Calculated properties

According to r²SCAN ΔSCF on r²SCAN+rVV10 geometries, a surface Ta atom (bonded to 5 N, and to C of the adsorbate; 0.5 Å below the adsorbate-free surface's top heavy atom) beside reacted CH3F (split into CH3 (on Ta) and F (on Ta)) on TaN(100) (cubic, clean, distorted) (coverage 0.65 per nm²) (remark: its lab check passed, but had no case like this; the thin slab distorts; the surface is metastable, as it has a lower form; the slab is probably too thin, so it may be 0.4 eV off; other products may be lower) has a tantalum 4f7/2 core-electron binding energy shift (ΔCEBE) from the same level in the substrate of -0.22 eV, a Ta 4f7/2 initial-state shift vs. the substrate line of -0.38 eV and a Ta 4f7/2 core-level shift from the substrate line (final-state part only) of 0.16 eV.